Simulation summary

At the AM05 level, the Ba-Sr-Ag-Bi compound BaSrAgBi in F-43m shows an enthalpy of formation of -0.70 eV per atom.